First-principles data

With PBEsol, we obtain for ordered Ge0.5Sn0.5Si2N4 [P1] (+1.2% uniaxial strain along [100]) an energy relative to the unstrained structure of 1.760 meV per atom and a longitudinal stress in uniaxial tension (+) or compression (−) of 4.447 GPa.

Calculations on ordered TiTa0.5Nb0.5B4 [Pmmm] (+1.5% biaxial strain in the (100) plane) with PET-OMat-S (machine-learned potential) yield an energy relative to the unstrained structure of 7.357 meV per atom and an average in-plane normal stress (+ tensile, − compressive) of 8.678 GPa.

With EAM (force field), we obtain for CoPt2Ni3 [Cm] (+2.4% biaxial strain in the (100) plane, other dimensions held) an energy relative to the unstrained structure of 17.09 meV per atom and an average in-plane normal stress (+ tensile, − compressive) of 8.986 GPa.

With GFN1-xTB (tight binding), we obtain for ordered Hf0.25Ti0.75O2 [P-4m2] (-0.5% biaxial strain in the (100) plane) an energy relative to the unstrained structure of -0.257 meV per atom and an average in-plane normal stress (+ tensile, − compressive) of 0.305 GPa.

Calculations on TiSiO4 (titanium orthosilicate) [Cmmm] (+2% uniaxial strain along [001]) with PBE yield an energy relative to the unstrained structure of 4.686 meV per atom and a longitudinal stress in uniaxial tension (+) or compression (−) of 8.075 GPa.

With PET-OMat-S (machine-learned potential), we obtain for HfAl [P-6m2] (+1% uniaxial strain along [1-100]) an energy relative to the unstrained structure of 0.454 meV per atom and a longitudinal stress in uniaxial tension (+) or compression (−) of 0.779 GPa.

Calculations on Hf4Co7Ge6 [Im-3m] (+1.2% biaxial strain in the (110) plane) with PET-OMat-S (machine-learned potential) yield an energy relative to the unstrained structure of 4.363 meV per atom and an average in-plane normal stress (+ tensile, − compressive) of 4.020 GPa.

Calculations on beta-germanium(IV) nitride [P63/m] (-1.2% biaxial strain in the (0001) plane) with PET-OMAD-S (machine-learned potential) yield an energy relative to the unstrained structure of 4.517 meV per atom and an average in-plane normal stress (+ tensile, − compressive) of -4.919 GPa.

With PBE, we obtain for an ultrathin sheet of HfPt3Se8 (+1.6% biaxial strain in its plane) an energy relative to the unstrained structure of 4.921 meV per atom and an average in-plane stress (tensile positive) of 1.210 N/m.

With PET-OMat-S (machine-learned potential), we obtain for Mo4GaSe8 [F-43m] (+1.6% biaxial strain in the (001) plane, other dimensions held) an energy relative to the unstrained structure of 5.208 meV per atom and an average in-plane normal stress (+ tensile, − compressive) of 2.412 GPa.

Calculations on Co3PdTe4 [P2/m] (-2.4% biaxial strain in the (100) plane) with MACE-MPA-0 (machine-learned potential) yield an energy relative to the unstrained structure of 13.67 meV per atom and an average in-plane normal stress (+ tensile, − compressive) of -4.849 GPa.

Calculations on ordered W0.5Mo0.5S0.5Te1.5 [Imm2] (-3% biaxial strain in the (010) plane, other dimensions held) with rev-vdW-DF2 (remark: doubtful) yield an energy relative to the unstrained structure of 26.16 meV per atom.

Calculations on ordered Ga0.5Al0.5N [Pm] (-2.4% biaxial strain in the (010) plane) with PET-MAD-S 1.6 (machine-learned potential) yield an energy relative to the unstrained structure of 15.67 meV per atom and an average in-plane normal stress (+ tensile, − compressive) of -9.666 GPa.

With PET-OMat-S (machine-learned potential), we obtain for LaAsTe [Pnma] (+1.2% biaxial strain in the (001) plane) an energy relative to the unstrained structure of 3.117 meV per atom and an average in-plane normal stress (+ tensile, − compressive) of 1.408 GPa.

With MACE-MPA-0 (machine-learned potential), we obtain for Hf2TiVN4 [P2/m] (-2.4% biaxial strain in the (001) plane) an energy relative to the unstrained structure of 15.31 meV per atom and an average in-plane normal stress (+ tensile, − compressive) of -10.05 GPa.

Calculations on ZrTaNb2N4 [P-6m2] (-3% uniaxial strain along [0001]) with PET-MAD-S 1.6 (machine-learned potential) yield an energy relative to the unstrained structure of 16.49 meV per atom and a longitudinal stress in uniaxial tension (+) or compression (−) of -16.20 GPa.